First-principles data

When the (010) surface of Ag2Pd3Sn [C2/m] (6.2 Å film) is calculated with r2SCAN, the theoretical band gap is 0.00 eV.
Experiment gives bulk AgSbS2 (phase not stated) a band gap of 1.72 eV. When an AgSbS2(100) slab [Pnma, No. 62] (9.3 Å film) is calculated with optPBE-vdW, the theoretical band gap is 0.91 eV.
We ran HSE06 on the (11-20) surface of ScZrN2 [R-3m] (9.6 Å film) and found that its theoretical band gap is 0.00 eV.
We ran r2SCAN+D3(BJ) on a Cd2In2O5(11-20) slab [R3m, No. 160] (7.1 Å film) and found that its theoretical band gap is 1.02 eV.